Simulation summary

rVV10 predicts that ZnCd2Mg3O6 (Amm2) has a frequency of the lowest Γ-point optical mode (negative values denote imaginary frequencies) of -42.65 1/cm.
DFT (r2SCAN) gives SrCd2O3 (Cmmm) a frequency of the lowest Γ-point optical mode (negative values denote imaginary frequencies) of -157.1 1/cm.